With r2SCAN+rVV10 with HSE06 band edges, we obtain for monolayer BiOI on Re(0001) (remark: this method failed a lab check: a barrier's change between two contacts, against spectra) an electron injection barrier of -0.721 eV.

With r²SCAN, we obtain for Au-197 Mossbauer data on AgAuGa4 (P4/mmm) a quadrupolar splitting for Au of 0.25 mm/s, a principal component of the electric field gradient at the gold site of 2.35 ×10²¹ V/m² and an electric field gradient asymmetry η at the gold nucleus of 0.00.

With r²SCAN, we obtain for RbUIrO6 (Imma) an electric field gradient asymmetry η at the rubidium nucleus of 0.03, a principal component of the electric field gradient at the iridium site of 20.9 ×10²¹ V/m² and an electric field gradient asymmetry η at the iridium nucleus of 0.05.

With HSE06 + spin-orbit coupling, we obtain for mobile holes (h⁺) in antimony selenide (C2/m) a thermoelectric power at 900 K and a carrier density of 1e+18 cm⁻³ of 66 μV/K.

With r2SCAN+DMFT at 600 K with a fixed double counting, paramagnetic, we obtain for skutterudite iridium triantimonide (r²SCAN-relaxed geometry) a calculated energy band gap of 0.40 eV.

With r2SCAN + spin-orbit coupling, we obtain for Y2V2Co15 (R-3m) a magnetocrystalline anisotropy constant of 0.43 MJ/m³, a magnetocrystalline energy of 0.044 meV per magnetic atom, an anisotropy field of 1.0 T, a magnetic hardness parameter κ of 0.68 and an upper bound on (BH)_max of 235 kJ/m³.

Calculations on YIr2PdB (P4/mmm) with r²SCAN yield a principal component of the electric field gradient at the iridium site of 18.4 ×10²¹ V/m², an electric field gradient asymmetry η at the iridium nucleus of 0.88, an absolute value of the nuclear quadrupole coupling constant of iridium of 362 MHz and a highest zero-field quadrupole resonance frequency of the Ir nuclei of 203 MHz.

Calculations on Au-197 Mossbauer data on La6RhAu2 (P2_1/c) with r²SCAN yield a quadrupolar splitting for Au of 1.77 mm/s, a principal component of the electric field gradient at the gold site of 14.7 ×10²¹ V/m² and an electric field gradient asymmetry η at the gold nucleus of 0.92.

With r2SCAN+rVV10, we obtain for zinc tin arsenide (P-4m2) a vibrational Helmholtz free energy at 200 K of 3 meV per atom.

With r²SCAN, we obtain for Pt4B3 (C2/c) a hyperbolic window width of 0.00 eV.

Calculations on FeSiB glass (atomic ratio Fe:Si:B = 80:8:12) with r²SCAN (remark: a learned potential made the glass) yield an E of 150.899 GPa.

With r2SCAN + spin-orbit coupling, we obtain for Ni6Pt (C2/m) a magnetocrystalline anisotropy constant of 0.44 MJ/m³, a magnetocrystalline energy of 0.037 meV per magnetic atom, an anisotropy field of 1.5 T, a magnetic hardness parameter κ of 1.03 and an upper bound on (BH)_max of 104 kJ/m³.

With r2SCAN + spin-orbit coupling, we obtain for Nb2Co2Ga (P4/mbm) a m_orb(Nb) for M ∥ c of 0.006 μB.

With r2SCAN with HSE06 band edges, we obtain for Cu at an interstitial site (Cu_i) in witherite (barium carbonate) (Pnma) (defect formation energy minimized over growth conditions) (remark: further charges may be stable) a formation energy for EF in the middle of the band gap of 2.41 eV.

With r2SCAN with HSE06 band edges, we obtain for a Sc atom occupying a Hf lattice site (Sc_Hf) in RbHfF5 (Cmce) (defect formation energy minimized over growth conditions) a formation energy for EF in the middle of the band gap of -0.92 eV.

Calculations on a neutral vacant Zr site (Vac_Zr) in Zr2Zn (I4/mmm) (in the zirconium-rich limit) with r²SCAN (remark: ends as Zn on Zr's site beside a vacancy of Zn) yield an E_f of 1.58 eV.